HSE06 hybrid DFT predicts that the (110) surface of Y5Au4Al (P4/mmm) (10.1 Å film) (remark: doubtful) has an electronic density of states near the Fermi level (within about 0.2 eV) of 0.630 states/eV per atom.
r2SCAN meta-GGA predicts that a (10-10) film of YbZnPb (about 8 Å thick, with Cd for the outermost Zn) (remark: doubtful) has an electronic density of states near the Fermi level (within about 0.2 eV) of 0.554 states/eV per atom.